Calculated properties

When HCOOH adsorbed on Ru(0001) precovered with 1.9 chd per nm² (1.59 nm² cell, chd: 1,3-cyclohexadiene) is calculated with RPBE//rev-vdW-DF2 (remark: the same calculation in rev-vdW-DF2 missed its lab check on clean surfaces), the adsorption energy (negative if bound) is 0.08 eV.
We ran r2SCAN+rVV10//rev-vdW-DF2 on NO adsorbed on the (111) face of rhodium with an existing adlayer of 1.9 acac/nm² (1.57 nm² cell, acac: acetylacetonate) (remark: the same calculation in rev-vdW-DF2 missed its lab check on clean surfaces; the slab's lower magnetic state isn't used) and found that its adsorption energy (negative if bound) is -2.83 eV.
When MoCp(CO)2(NO) adsorbed on Mo(321) precovered with 10.8 NH per nm² (1.67 nm² cell) is calculated with RPBE//rev-vdW-DF2 (remark: the same calculation in rev-vdW-DF2 missed its lab check on clean surfaces; the surface itself rearranges; an adsorbed state may be short-lived; it may split as it lands), the adsorption energy (negative if bound) is 0.05 eV.
When H₂(ads) on Ir(211) with an initial EtCp coverage of 2.2 per nm² (1.82 nm² cell) is calculated with RPBE//rev-vdW-DF2 (remark: the same calculation in rev-vdW-DF2 missed its lab check on clean surfaces), the adsorption energy (negative if bound) is 0.04 eV.